Computed values

Crystal	Space group	System	Theory	Remark	Result	observed
Re3MoO12	P4/mmm	-	DFT (PBE)	-	electronic DOS in a window of about ±0.4 eV centered on the Fermi energy 0.197 states/eV per atom	-
B6Cr2Th	#71	-	r2SCAN meta-GGA	-	electronic DOS in a window of about ±0.4 eV centered on the Fermi energy 0.370 states/eV per atom	-
InLiO	#123	Co-for-Li substitution (Co(Li)), dopant: Co, 25%	LDA+U	doubtful	electronic DOS in a window of about ±0.4 eV centered on the Fermi energy 0.234 states/eV per atom; spin polarization near the Fermi level -20.49 %	-
Mo2ReSe8W	#25	neutral Re-on-Mo antisite (Re(Mo)) (site 1 of 2), simulation box of 24 atoms	PBE+D3(BJ)	-	electronic DOS in a window of about ±0.4 eV centered on the Fermi energy 0.344 states/eV per atom	-
ordered NbS0.5Se1.5	#156	P-for-S substitution (P(S)), on 1 of 4 sublattice sites	optB88-vdW	-	electronic DOS in a window of about ±0.4 eV centered on the Fermi energy 0.633 states/eV per atom	-
Nb2C	P-3m1	neutral Nb vacancy, 27-atom cell	revPBE	-	electronic DOS in a window of about ±0.4 eV centered on the Fermi energy 0.552 states/eV per atom	-
G-phase Al12Mn	-	Ni-for-Al substitution (Ni(Al)), on 1 of 24 sublattice sites	r2SCAN meta-GGA	-	electronic DOS in a window of about ±0.4 eV centered on the Fermi energy 0.375 states/eV per atom	-
Al2Ni	#164	-	r2SCAN meta-GGA	-	electronic DOS in a window of about ±0.4 eV centered on the Fermi energy 0.408 states/eV per atom	-
Ni	-	-	rSCAN	-	electronic DOS in a window of about ±0.4 eV centered on the Fermi energy 1.216 states/eV per atom; spin polarization near the Fermi level -77.09 %; maximum local spin moment 0.710 Bohr magnetons	ordered moment = 0.6 μB (fcc, for Ni, 0 K, neutron diffraction)
Ta2WTiSi4	Pmm2	neutral Ta-on-Ti antisite, 32-atom cell	DFT (PBEsol)	-	electronic DOS in a window of about ±0.4 eV centered on the Fermi energy 0.453 states/eV per atom	-
ZrTiSe3Te	Pm	Al substituting for Ti, 1 in 4	r2SCAN+D3(BJ)	-	electronic DOS in a window of about ±0.4 eV centered on the Fermi energy 0.215 states/eV per atom	-
As4Co2HfIr3Rh	#38	-	DFT (PBE)	-	electronic DOS in a window of about ±0.4 eV centered on the Fermi energy 0.613 states/eV per atom; excess enthalpy over a mechanical mixture of Amm2 HfIr3Rh3As4 and Amm2 HfIr3Co3As4 13.21 meV atom⁻¹	-
SrSnP	P4/nmm	-	DFT (PBEsol)	doubtful: the average over energy may be far from the value at the Fermi level itself, and can even change the other way	electronic DOS in a window of about ±0.4 eV centered on the Fermi energy 0.261 states/eV per atom	-
face-centered cubic Ru	-	-	DFT (PBE)	-	electronic DOS in a window of about ±0.4 eV centered on the Fermi energy 0.987 states/eV per atom	-
Ni4AgCuSn2	P4/mmm	-	DFT-LDA	-	electronic DOS in a window of about ±0.4 eV centered on the Fermi energy 0.582 states/eV per atom	-
Ag3Au	#187	-	vdW-DF	-	electronic DOS in a window of about ±0.4 eV centered on the Fermi energy 0.277 states/eV per atom	-